CrAl intermetallic (Fd-3m); DFT-PBEsol; atomic volume: 12.7 Å3/atom
γ-Si3N4 (Fd-3m), +1.5% biaxial strain in the (111) plane; DFT-r2SCAN; median optical transition energy E_med: 10.78 eV; strain energy per atom: 9.365 meV atom⁻¹; average of the two in-plane principal stresses (tension taken as positive): 12.18 GPa
HgCdSTe (P3m1), (11-20) in-plane biaxial strain of +0.5%; Stillinger-Weber (force field); strain energy per atom: 0.394 meV atom⁻¹; average of the two in-plane principal stresses (tension taken as positive): 0.411 GPa
scandium indium carbide (Sc2In2C) (R-3m); PET-OMAD-S (machine-learned potential) (remark: without LO-TO splitting); highest optical phonon frequency at Γ: 508 cm-1
Ni8As2P (C2/m); HISS; density of states within about 0.4 eV of the Fermi energy: 0.258 states/eV per atom
diaboleite (H4Pb2CuO4Cl2); TASK; net magnetic moment μ: 0.08 μ_B/atom
W3VSe8 (P-6m2); r²SCAN+rVV10 (remark: doubtful: it includes the strain energy of another functional's geometry); enthalpy of formation: -0.66 eV/atom
V4Se7S (P3m1), no spin; HSE06+D3(BJ); calculated band gap: 0.00 eV